## SnCsIBr2 (space group P4/mbm), element: Cs
PBEsol, harmonic results
lowest optical phonon frequency at Γ (PBEsol, negative if imaginary): 15 cm^-1
GGA-PBEsol frequency of the top Gamma-point phonon excluding the LO shift: 145 cm^-1
lowest cell-doubling zone-boundary phonon frequency from PBEsol (imaginary frequencies given as negative): 13 cm^-1
GGA-PBEsol frequency of the leading phonon instability (negative, 0 if absent): 0 cm^-1
upper edge of the PBEsol phonon spectrum: 158 cm^-1
mean vibrational frequency calculated with the PBEsol functional: 62 cm^-1

## Sr2Mg3Hg (space group R-3m)
r²SCAN results
photon-energy span of the hyperbolic band: 0.00 eV
chroma C*: 16
L* value: 89
CIE a*: -2
b* (yellowness/blueness): 15
minimum principal-axis plasma energy ħω_p,min: 4.58 eV

## AgPdBa (space group P213)
GGA-PBE results
magnetic moment: 0.0 μ_B/atom

## Ti2ZrBa3O9 (space group Cm)
HSE06 results
calculated bandgap: 3.7 eV

## Sn2PtK2 (space group Cmmm)
r2SCAN+rVV10 results
heat of formation: -0.4 eV atom⁻¹

## NiZn2O4 (space group Cmmm)
r²SCAN results
heat of formation: -1.3 eV atom⁻¹

## ω-zirconium
PBEsol, quasi-harmonic to first order results
α_L (directional mean, 300 K, PBEsol): 7.2 ppm/K
average linear thermal expansion coefficient from 300 to 1000 K calculated with PBEsol: 7.5 ppm/K
GGA-PBEsol mean Grüneisen coefficient at 300 K: 1.18
experiment: Zr (P63/mmc): Grüneisen parameter = 1.09; Zr (hcp, P63/mmc): linear thermal expansion coefficient = 5.78 10⁻⁶/K

## Li2Na (space group Fd-3m)
GGA-PBE results
calculated bandgap: 0.0 eV

## cesium heptafluoroxenate (CsXeF7) (space group P213)
HSE06 results
calculated smallest valence-to-conduction band separation at the same k-point: 4.90 eV
calculated E_g (with SOC): 4.33 eV

## WTe (space group P63/m)
r2SCAN+rVV10, from the optical spectrum results
intraband plasma frequency: 1.25 eV

## FeKSeS (space group C2)
r²SCAN results
magnetic moment: 0.0 μ_B/atom

## 3R-zirconium dichloride
vdW-DF3-opt2 results
heat of formation: -1.9 eV atom⁻¹
experiment: ZrCl2 (phase not stated): formation enthalpy = -1.8 eV/atom

## HoPd2Pb (space group P63/mmc)
r²SCAN results
remark: 4f moments left out
magnetic moment: 0.0 μ_B/atom

## ZnHf2N (space group P63/mmc)
r2SCAN+rVV10 results
magnetic moment: 0.0 μ_B/atom

## barium tellurite (BaTeO3) (space group P21/m)
r2SCAN, averaged at 300 K results
average effective mass of holes: 1.67 m_0

## MoHfB (space group Cmcm)
r²SCAN results
atomic volume: 14 Å³/atom